Simulation summary

Formula, Symmetry, System, Method, Remark, Quadrupole coupling eQVzz/h of ⁵¹V [MHz], Field-gradient asymmetry η
4H-carborundum, "P6_3mc, no. 186", "vanadium-on-silicon substitution complexed with the silicon vacancy, 4H polytype, charge -1, spin 1, on the hexagonal site of Si and the quasi-cubic site of Si, about Cs symmetry, nucleus: V with 4 C at 1.77 to 2.01 Å, part of the defect, 3.1 Å from the atom with the most spin", HSE06, not checked against measurements, 6.95, 0.21